| formula | symmetry | case | theory | dimensionless electron–phonon coupling λel-ph | mean free path of electrons at room temperature [nm] |
|---|---|---|---|---|---|
| WMoN | C2/m | - | GGA-PBEsol | 0.652 | 3.514 |
| trigonal CoCuIn3 | P3m1 | (11-20)-plane biaxial strain: +2% | GGA-PBEsol | 0.168 | 14.78 |